DFT results

tetragonal Cs2IrClBr5 in #107; SCAN+rVV10; density of electronic states g(E) within roughly 0.4 eV on either side of the Fermi level 0.609 states/eV per atom; spin polarization near the Fermi level -37.67 %; maximum spin magnetic moment on a single atom 0.605 μB
monoclinic ordered Sn0.5Ge2.5C in #8; OFR2; density of electronic states g(E) within roughly 0.4 eV on either side of the Fermi level 0.052 states/eV per atom
cubic MgFe2 in #227; r²SCAN-L; density of electronic states g(E) within roughly 0.4 eV on either side of the Fermi level 0.935 states/eV per atom; spin polarization near the Fermi level -38.19 %; maximum spin magnetic moment on a single atom 2.420 μB
Ag2CuSnSe4 in I-42m, neutral Ag-on-Sn antisite, 32-atom cell; mBEEF; density of electronic states g(E) within roughly 0.4 eV on either side of the Fermi level 0.575 states/eV per atom
tetragonal Cs4CaF5 in #87, neutral vacancy on the fluorine sublattice (next to 2 Ca), supercell size: 30 atoms; r²SCAN+SOC; density of electronic states g(E) within roughly 0.4 eV on either side of the Fermi level 0.218 states/eV per atom
orthorhombic ScGe3 in #63; HISS; density of electronic states g(E) within roughly 0.4 eV on either side of the Fermi level 0.271 states/eV per atom
ZrAuGa2 in P4/mmm, neutral Au vacancy, 32-atom cell; MS0; density of electronic states g(E) within roughly 0.4 eV on either side of the Fermi level 0.404 states/eV per atom
cubic ScIrRh6 in #225, substitutional lutetium impurity at the scandium site, 1 in every 4 substituted; PBEsol; density of electronic states g(E) within roughly 0.4 eV on either side of the Fermi level 0.911 states/eV per atom
hexagonal RuIr3 in #187, substitutional platinum impurity at the iridium site (next to 12 Ir), 1 in every 27 substituted; HSE06; density of electronic states g(E) within roughly 0.4 eV on either side of the Fermi level 0.813 states/eV per atom
tetragonal PbTe3 in #129, substitutional aluminum impurity at the lead site, 1 in every 8 substituted; PBEsol; density of electronic states g(E) within roughly 0.4 eV on either side of the Fermi level 0.468 states/eV per atom
BaMgAl2Si in Imm2; HISS; density of electronic states g(E) within roughly 0.4 eV on either side of the Fermi level 0.226 states/eV per atom
tetragonal Y2CoNi4Ge3 in #115; r²SCAN; density of electronic states g(E) within roughly 0.4 eV on either side of the Fermi level 0.606 states/eV per atom; spin polarization near the Fermi level -18.02 %; maximum spin magnetic moment on a single atom 1.982 μB
ScHfCuGa in F-43m, neutral Sc-on-Cu antisite, 32-atom cell; PBEsol; density of electronic states g(E) within roughly 0.4 eV on either side of the Fermi level 0.853 states/eV per atom; spin polarization near the Fermi level 2.07 %; total spin magnetic moment of the cell 5.523 μB; maximum spin magnetic moment on a single atom 0.615 μB
Ga6Al2N5As3 in P1, neutral Ga-on-As antisite (site 2 of 3), 32-atom cell; r²SCAN; density of electronic states g(E) within roughly 0.4 eV on either side of the Fermi level 0.106 states/eV per atom
triclinic Ta8Ag3Au in #1; PBEsol (remark: doubtful: it relaxed to a cell whose proportions differ from the given one's by over 8%); density of electronic states g(E) within roughly 0.4 eV on either side of the Fermi level 0.806 states/eV per atom; mixing enthalpy with respect to C2/m Ta2Au and C2/m Ta2Ag -1.509 meV atom⁻¹
monoclinic In2GaSbP2 in #12; HSE06; density of electronic states g(E) within roughly 0.4 eV on either side of the Fermi level 0.308 states/eV per atom; mixing enthalpy with respect to C2/m In2GaSb3 and C2/m In2GaP3 4.698 meV atom⁻¹
4Ha-niobium diselenide, substitutional zinc impurity at the niobium site (site 1 of 3), x_Zn = 25%; rVV10; density of electronic states g(E) within roughly 0.4 eV on either side of the Fermi level 0.663 states/eV per atom
Ni7Zn in Fm-3m, Co substituting for Ni (next to 12 Ni), 1 in 28; PBEsol; density of electronic states g(E) within roughly 0.4 eV on either side of the Fermi level 1.264 states/eV per atom; spin polarization near the Fermi level -44.93 %; total spin magnetic moment of the cell 14.23 μB; maximum spin magnetic moment on a single atom 1.684 μB
monoclinic Pt6PdNi8 in #12, neutral vacancy on the platinum sublattice (site 2 of 2), supercell size: 30 atoms; r²SCAN; density of electronic states g(E) within roughly 0.4 eV on either side of the Fermi level 0.974 states/eV per atom; spin polarization near the Fermi level -60.32 %; total spin magnetic moment of the cell 18.21 μB; maximum spin magnetic moment on a single atom 1.002 μB
monoclinic Ag5Al3 in #8, neutral vacancy on the aluminum sublattice (next to 8 Ag and 4 Al), supercell size: 32 atoms; SG4; density of electronic states g(E) within roughly 0.4 eV on either side of the Fermi level 0.283 states/eV per atom
monoclinic CuIn2S2Se2 in #5; BEEF-vdW; density of electronic states g(E) within roughly 0.4 eV on either side of the Fermi level 0.666 states/eV per atom
YCu4Ga8 in C2/m; GAM; density of electronic states g(E) within roughly 0.4 eV on either side of the Fermi level 0.284 states/eV per atom
BaMgZnGa2 in I-4m2, Al substituting for Ga, 10% Al; LDA; density of electronic states g(E) within roughly 0.4 eV on either side of the Fermi level 0.482 states/eV per atom
trigonal TaNb2VN4 in #156, neutral vacancy on the vanadium sublattice, supercell size: 32 atoms; r²SCAN; density of electronic states g(E) within roughly 0.4 eV on either side of the Fermi level 0.282 states/eV per atom; spin polarization near the Fermi level 36.13 %; total spin magnetic moment of the cell 1.612 μB; maximum spin magnetic moment on a single atom 0.592 μB